DFT results

Task: estimate the CCSD(T)//PBE0-D3(BJ) result for the gas-phase reaction [GaBr]2 → 2 GaBr.
Answer: ΔH$_{diss}$(298 K) 59.5 kJ/mol

Q: What does ωB97M(2)//PBE0-D3(BJ) give for the gas-phase reaction [Mg(NHMe)2]2 → 2 Mg(NHMe)2 (remark: not checked against measurements)?
A: The ΔH$_{diss}$(298 K) is 254.5 kJ/mol.

Q: What does CCSD(T)//PBE0-D3(BJ) give for the gas-phase reaction [LuF3]2 → 2 LuF3 (remark: not checked against measurements)?
A: The ΔH$_{diss}$(298 K) is 277.1 kJ/mol.

Q: What does ωB97M(2)//PBE0-D3(BJ) give for the gas-phase reaction Ru3(CO)12 → 3 Ru(CO)4 (remark: not checked against measurements; far from the other functionals)?
A: The dissociation enthalpy ΔH$_{diss}$ at 298 K is 466.6 kJ/mol.

Task: estimate the r2SCAN-D4//PBE0-D3(BJ) result for the gas-phase reaction [BCl2(NEtMe)]2 → 2 BCl2(NEtMe) (remark: not checked against measurements).
Answer: ΔH$_{diss}$(298 K) 43.2 kJ/mol

Task: estimate the ωB97M-V//PBE0-D3(BJ) result for the gas-phase reaction [ScF3]2 → 2 ScF3 (remark: not checked against measurements).
Answer: ΔH$_{diss}$(298 K) 238.4 kJ/mol, ΔG$_r$ at 298 K and 1 bar 188 kJ/mol, ΔG$_r$ at 500 K and 1 bar 152 kJ/mol and ΔG$_r$ at 700 K and 1 bar 118 kJ/mol

Q: What does PBE0-D3(BJ) give for the gas-phase reaction [BMe2Cl]2 → 2 BMe2Cl (remark: not checked against measurements; the dimer is a loose pair)?
A: The ΔH$_{diss}$(298 K) is 11.0 kJ/mol and the reaction entropy at 298 K and 1 bar is 133 J/(mol K).

Task: estimate the ωB97M(2)//PBE0-D3(BJ) result for the gas-phase reaction [CaH2]2 → 2 CaH2 (remark: not checked against measurements).
Answer: ΔH$_{diss}$(298 K) 218.2 kJ/mol

Task: estimate the PBE0-D3(BJ) result for the gas-phase reaction [BMe2(NEtMe)]2 → 2 BMe2(NEtMe) (remark: not checked against measurements).
Answer: ΔH$_{diss}$(298 K) 33.0 kJ/mol and reaction entropy at 298 K and 1 bar 279 J/(mol K)

Task: estimate the CCSD(T)//PBE0-D3(BJ) result for the gas-phase reaction Hf2F8 → 2 HfF4 (remark: not checked against measurements).
Answer: dissociation enthalpy ΔH$_{diss}$ at 298 K 105.6 kJ/mol

Task: estimate the ωB97M-V//PBE0-D3(BJ) result for the gas-phase reaction Ti2I8 → 2 TiI4 (remark: not checked against measurements).
Answer: dissociation enthalpy ΔH$_{diss}$ at 298 K 19.7 kJ/mol

Q: What does ωB97M(2)//PBE0-D3(BJ) give for the gas-phase reaction [TiBr4]2 → 2 TiBr4 (remark: not checked against measurements; the dimer is a loose pair)?
A: The ΔH$_{diss}$(298 K) is 13.1 kJ/mol.